| crystal | space group | theory | result |
|---|---|---|---|
| Zr6AlO | R-3 | r²SCAN | elastic stiffness C11 177 GPa; elastic stiffness C12 79.9 GPa; elastic stiffness C13 74.0 GPa; elastic stiffness C33 215 GPa; elastic stiffness C44 37.5 GPa; elastic stiffness C14 7.0 GPa |
| NaLaSe4 | P4/nbm | r²SCAN+SOC | SOC-induced valence-band spin splitting 0.00 meV; k-linear spin-splitting coefficient of the valence band 0.00 eV Å; spin splitting Δ_CB 0.00 meV; conduction band spin splitting parameter α_c 0.00 eV Å |
| AgZrO(AsO4) | C2/c | r²SCAN | As 4p electron count per atom (filled states) 1.2; barycentre of the filled part of the As 4p band referenced to the valence band edge E_v -6.02 eV; O 2p electron count per atom (filled states) 5.0; barycentre of the filled part of the O 2p band referenced to the valence band edge E_v -3.43 eV |
| Ti3NiC | Cmcm | r²SCAN | unscreened Drude plasma energy 2.69 eV; minimum unscreened plasma energy over polarizations 1.73 eV; position of the lowest plasmon resonance 15.42 eV; Q_LSP (−ε′/ε″) at 633 nm 0.15; solar absorptivity of the opaque material 44 %; visible transmittance T_vis at a film thickness of 10 nm 31 % |
| Cs3LiFeO4 | Cc | r²SCAN+U | theoretical energy band gap 1.45 eV |
| Ba6Bi2PN | P2_1/c | r²SCAN+rVV10 | valence-band separation E_v1 − E_v2 0.00 eV |
| Nb5Se8 | P6_3/mmc | r²SCAN | avg. Bader vol. (Nb) 14.6 Å3; avg. Bader vol. (Se) 25.7 Å3 |
| TiV4Ga | Cmmm | r²SCAN | reflectivity for light of wavelength 450 nm 55 %; reflectivity for light of wavelength 550 nm 50 %; reflectivity for light of wavelength 633 nm 54 %; reflectivity for light of wavelength 650 nm 56 % |
| C20H12ClFO2S | P-1 | r²SCAN+rVV10 | hole effective mass at 6° from [10−1] 1.0 mₑ; hole effective mass at 10° from [101] 3.0 mₑ; hole effective mass at 2° from the normal to the ac plane 24 mₑ |
| ScCu5Ga7 | Imm2 | r²SCAN | mean Bader charge on scandium atoms 1.51 e; mean Bader charge on copper atoms -0.25 e; mean Bader charge on gallium atoms -0.04 e |
| Sr2ZnBiSb | P2_1/m | r²SCAN+rVV10 | density of states at the Fermi energy 0.037 per eV per atom |
| Nb2VB6 | P6/mmm | r²SCAN | real part ε_1 of the complex permittivity for 633 nm light -10; imaginary part of the relative permittivity at 633 nm 18 |
| K2PdPtO4 | Amm2 | r²SCAN | hole effective mass along [100] 5.8 mₑ; hole effective mass along the b axis 19 mₑ; hole mass parallel to the c-axis 30 mₑ |
| C10H18N2O7Zn | P-1 | r²SCAN+rVV10 shifted to the HSE06 gap | direct absorption onset at α = 1 μm⁻¹ 4.83 eV; theoretical optical absorption onset relative to E_g 0.01 eV; direct absorption onset at α = 10 μm⁻¹ 4.92 eV; direct contribution to the absorption coefficient at 589 nm 0.00 per μm; ideal solar cell efficiency for a 0.5 μm thick absorber with direct absorption only 0.0 % |
| La6CuSe5 | C2/m | r²SCAN+rVV10 | volume per atom 28.1 A^3/atom |
| Zr3PdZn2 | P4mm | r²SCAN | avg. Bader vol. (Zr) 17.5 Å3; avg. Bader vol. (Pd) 20.6 Å3; avg. Bader vol. (Zn) 18.6 Å3 |
| La2YIr | Pnma | r²SCAN | total magnetic moment per atom 0.11 μB/atom |
| ordered LaPd2Sn1.5Ge0.5 | P-4m2 | r²SCAN | absorption cross section per unit volume of a small sphere in water from 400 to 700 nm 25 μm²/μm³; absorption cross section per unit volume of a small sphere in water from 700 to 1350 nm 6.9 μm²/μm³ |
| TlMgAlCl6 | P312 | r²SCAN+rVV10 | electron density-of-states effective mass 2.0 mₑ; effective density of states for electrons at room temperature 7e+19 cm^-3; energy offset of the second conduction band from the first 0.38 eV; hole effective mass m_p* 0.83 mₑ; hole density-of-states effective mass 1.6 mₑ; N_v at room temperature 5e+19 cm^-3 |
| YRhO3 | Pnma | r²SCAN shifted to the HSE06 gap | theoretical optical absorption onset relative to E_g 0.23 eV; direct absorption onset at α = 10 μm⁻¹ 3.13 eV; direct contribution to the absorption coefficient at 589 nm 0.00 per μm; ideal solar cell efficiency for a 0.5 μm thick absorber with direct absorption only 6.2 % |
| Ta4FeCu | P4/mcc | r²SCAN | ΔH_f 0.00 eV atom⁻¹ |
| Cu3BrCl3 | P6_3/m | HSE06 | theoretical energy band gap 0.00 eV |
| Cr2FeAl | F-43m | r²SCAN+SOC | spin-only magnetisation 0.23 T |
| ordered Mg0.5Hg0.5Se | Pna2_1 | r²SCAN+rVV10 | slope of E_g versus pressure 54.6 meV/GPa; theoretical slope of E_g versus the natural logarithm of volume -2.80 eV; theoretical direct band gap deformation potential ∂E_g,dir/∂ln V -2.80 eV; bulk modulus under hydrostatic loading 51.4 GPa |
| Cs2NpO2Cl4 | C2/m | HSE06 | largest absolute integrated magnetization in any Np atomic sphere 0.81 μ_B |
| KAg5S3 | P-62c | r²SCAN | electron eff. mass (ab plane) 0.20 mₑ; effective electron mass in the c direction 0.16 mₑ |
| Ta2Si2O8(SO4) | Cc | r²SCAN | hole mass parallel to the c-axis 2.0 mₑ; hole effective mass along the b axis 5.8 mₑ |
| KHoCr2O8 | P-3m1 | r²SCAN | volume per atom 17.3 A^3/atom |
| Sr2LaIn2Sb4 | C2/m | r²SCAN+rVV10 | bulk modulus K 34 GPa |
| AlNpF6 | Fm-3m | r²SCAN | volume per atom 17.5 A^3/atom |
| LiTb2FeO6 | R-3 | r²SCAN+U | mean Bader charge on lithium atoms 0.89 e; mean Bader charge on terbium atoms 2.21 e; mean Bader charge on iron atoms 1.99 e; mean Bader charge on oxygen atoms -1.22 e |
| IrPd2Zn4 | I4/mmm | r²SCAN | imaginary part of the interband dielectric function at 0.5 eV 20; imaginary part of the interband dielectric function at 0.75 eV 15; imaginary part of the interband dielectric function at 1 eV 12; imaginary part of the interband dielectric function at 1.25 eV 18; imaginary part of the interband dielectric function at 1.5 eV 18; imaginary part of the interband dielectric function at 2 eV 15 |